tetragonal Na2MgSnS4 (No. 121) by DFT-r2SCAN -> computed bandgap 2.20 eV
rhombohedral GeI3F (No. 160) by r2SCAN+rVV10 (remark: without LO-TO splitting) -> highest phonon wavenumber at q = 0 (without LO–TO splitting) 638 1/cm
tetragonal Cs2Al[B(OH)4](OH)4 (No. 81) by DFT-HSE06 -> computed bandgap 6.48 eV
tetragonal YRh2Zn (No. 123) by DFT-r2SCAN -> magnetic moment per atom 0.00 μB per atom
hexagonal PaP3 (No. 194) by DFT-r2SCAN -> mass density 7.29 g/cm³, cohesive energy of the solid 4.90 eV atom⁻¹, D(EF) 0.335 per eV per atom
trigonal CeTh2O6 (No. 164) by r2SCAN+rVV10 -> magnetic moment per atom 0.00 μB per atom
orthorhombic BaCrSe2 (No. 63) by DFT-r2SCAN -> min(E_non-FM) − EFM -192 meV per magnetic atom
orthorhombic Nb2Cd (No. 69) by DFT-PBE -> volume 19.0 A^3/atom
NdEuAlO4 (I4mm) by a learned potential, quasi-harmonic to first order, on a structure that the potential relaxed and DFT didn't -> orientationally averaged coefficient of linear thermal expansion α at 300 K from a machine-learned interatomic potential 10.1 ppm/K, average linear CTE (300–1000 K, MLIP) 11.5 ppm/K, thermodynamic Grüneisen parameter at 300 K computed with a machine-learned interatomic potential 1.88, thermal pressure coefficient αK_T at 300 K (MLIP) 5.06 MPa/K, αa(300 K) from a machine-learned interatomic potential 8.9 ppm/K, αb (300 K, MLIP) 8.9 ppm/K
hexagonal TiBeGe (No. 194) by DFT-r2SCAN -> electrical resistivity of a square nanowire 8 nm wide at 300 K (r2SCAN) 44.0 μΩ-cm
tetragonal mercury gallium selenide (No. 121) by r2SCAN+rVV10 -> mass density 6.16 g/cm³, cohesive energy of the solid 3.10 eV atom⁻¹; vs measured: HgGa2Se4 (defect chalcopyrite, I-4): density = 6.18 g/cm³
B2 ScPt (No. 221), wavelength: 633, thickness: 10 by DFT-PBE -> b* color value (+ yellow, − blue) 39, CIELAB chroma C*ab 40, solar absorption efficiency of a flat surface 38 %, luminous transmittance T_lum at a film thickness of 10 nm 61 %, width of the energy window where the principal components of Re ε differ in sign 0.00 eV
trigonal Ca2Tl2N (No. 164) by r2SCAN+rVV10 -> spin polarization of the current (negative for minority spin) 0.0 %, root mean square Fermi velocity 5.28 10⁵ m/s, ρλ 27.4 10⁻¹⁶ Ω m², ρ0λ along the optimal transport axis 18.7 10⁻¹⁶ Ω m², highest Drude plasma frequency along any direction 4.01 eV
rhombohedral KScSe2 (No. 166) by r2SCAN, of the electrons alone, at long wavelengths -> RI 2.403, birefringence δ 0.443
trigonal MoAlSi (No. 153) by DFT-r2SCAN -> mass density 5.90 g/cm³, decomposition energy (negative if stable) 16 meV/atom, cohesive energy of the solid 5.03 eV atom⁻¹, D(EF) 0.54 per eV per atom
monoclinic BaGeP2S6 (No. 7) by DFT-r2SCAN -> high-frequency dielectric constant 5.29
tetragonal CaTeBrF (No. 129) by r2SCAN+rVV10, for the best-conducting or the mean polarisation (remark: above a zero of ε1 at 1.37 eV that is too damped to count) -> lowest plasmon energy for the electric field along the most conductive direction or averaged over directions 4.56 eV
tetragonal LiBaTeF (No. 129) by r2SCAN+rVV10 -> frequency of the lowest-lying optical mode 74 1/cm, highest Γ-point phonon frequency including LO–TO splitting 377 1/cm, frequency of Li vibrating in phase with its periodic images 311 1/cm
tetragonal Sr3Cu2(CN2)N2 (No. 115) by DFT-r2SCAN -> formation energy per atom -0.67 eV atom⁻¹
hexagonal LiCuS (No. 194) by an independent-particle absorption spectrum (r2SCAN+rVV10, shifted to HSE06's gap) -> optical anisotropy Δn (589 nm) 0.547, index of refraction n for 589 nm light 2.87, computed absorption onset relative to the band gap 0.02 eV
K2AgSb (Cmcm) by r2SCAN+rVV10 (remark: without LO-TO splitting) -> highest phonon wavenumber at q = 0 (without LO–TO splitting) 195 1/cm
hexagonal MgCoN (No. 187) by DFT-r2SCAN -> mass density 3.89 g/cm³, decomposition energy (negative if stable) 177 meV/atom, cohesive energy of the solid 4.08 eV atom⁻¹
NbN (R-3m) by DFT-r2SCAN -> magnetic moment per atom 0.00 μB per atom
orthorhombic LaY2Tc (No. 62) by a learned potential, quasi-harmonic to first order, on a structure that the potential relaxed and DFT didn't -> orientationally averaged coefficient of linear thermal expansion α at 300 K from a machine-learned interatomic potential 9.1 ppm/K, thermodynamic Grüneisen parameter at 300 K computed with a machine-learned interatomic potential 1.11, thermal pressure coefficient αK_T at 300 K (MLIP) 1.61 MPa/K, αa(300 K) from a machine-learned interatomic potential 19.2 ppm/K, αb (300 K, MLIP) 12.6 ppm/K, thermal expansion coefficient along the c axis at 300 K from a machine-learned potential -4.7 ppm/K